{"formula": "Hf1 Sb2", "sg": "I4/mcm", "case": "Ta_{Hf} center, 1 in 8", "xc": "HSE12s", "density of states within about 0.4 eV of the Fermi energy [states/eV per atom]": 0.296}
{"formula": "Hf1 N4 Nb1 V1 Zr1", "sg": "P1", "xc": "r2SCAN meta-GGA", "density [g/cm³]": 8.864, "average nearest-neighbor distance [Å]": 2.124, "a [Å]": 5.396, "cell length b [Å]": 6.268, "c lattice constant [Å]": 6.359, "average nearest-neighbor distance around Hf (CN = 6) [Å]": 2.206}
{"formula": "Ca2 Ga1 Ge4 Zn3", "sg": "C222", "case": "Cd_{Zn} center (4-fold site), 1 in 9", "xc": "r2SCAN+SOC", "density of states within about 0.4 eV of the Fermi energy [states/eV per atom]": 0.201}
{"formula": "Nb3In", "sg": "Pm-3n", "case": "V substituting for Nb, 1 in 24", "xc": "r2SCAN meta-GGA", "a [Å]": 5.293, "doped-site bond distance d_avg, averaged over the 14 nearest neighbours [Å]": 3.056, "relative change in volume per atom [%]": -0.737}
{"formula": "Ge6 Ti5 Zr5", "sg": "Amm2", "xc": "HSEsol", "density of states within about 0.4 eV of the Fermi energy [states/eV per atom]": 0.412}
{"formula": "Li1 O6 Sc1 Ti2", "sg": "Pmc2₁", "case": "neutral Ti_{Sc} center, 40-atom cell", "xc": "r2SCAN meta-GGA", "calculated largest spacing between adjacent energy levels near the Fermi level [eV]": 3.090, "calculated energy separation between the highest filled and lowest empty states [eV]": 0.439}
{"formula": "RuRh3Al4", "sg": "Pmmm", "case": "neutral O interstitial, 32-atom cell, from the pure elements", "xc": "HSE06 hybrid DFT", "remark": "doubtful: it includes the strain energy of another functional's geometry", "defect formation energy [eV]": 1.29}
{"formula": "Cd3 S1 Se2", "sg": "P6₃mc", "case": "neutral v_{Cd} center (next to 3 S and 1 Se), 48-atom cell, from the pure elements", "xc": "DFT (PBEsol)", "defect formation energy [eV]": 3.64}
{"formula": "BaIr", "sg": "R-3m", "case": "(11-20) surface, 4.4 Å film", "xc": "DFT (PBEsol)", "remark": "doubtful", "density of states within about 0.2 eV of the Fermi energy [states/eV per atom]": 0.522}
{"formula": "Au1 Bi1(101̄0)", "sg": "P6₃/mmc", "case": "11.9 Å film", "xc": "HSEsol", "density of states within about 0.2 eV of the Fermi energy [states/eV per atom]": 0.330}
{"formula": "C1 Mo2 Si1", "sg": "P6̄m2", "xc": "r2SCAN meta-GGA", "average volume per atom [A^3/atom]": 12.5}
{"formula": "S1 Sc6 Se7 Y1", "sg": "Pmm2", "case": "far pair", "xc": "PET-OMat-S (machine-learned potential)", "binding energy Eb of the defect pair (negative for attraction) [eV]": 0.190}
{"formula": "Al3 In2 Pd1 Y3", "sg": "P6̄2m", "xc": "PET-OMat-S (machine-learned potential)", "lowest zone-center optical phonon frequency (negative if imaginary) [1/cm]": 88.86}
{"formula": "Ga1 Mg1 S3 Se1 V1", "sg": "Cm", "xc": "DFT (PBEsol)", "ΔHf [eV per atom]": -0.76}
{"formula": "Ba2Bi2O7", "sg": "Imma", "xc": "HISS", "calculated largest spacing between adjacent energy levels near the Fermi level [eV]": 2.353, "calculated energy separation between the highest filled and lowest empty states [eV]": 2.353}
{"formula": "Ba2GeBi2", "sg": "C2/m", "case": "Rb substituting for Ba (10-fold site), 1 in 12", "xc": "DFT (PBEsol)", "substitution energy E_sub [eV]": 1.64}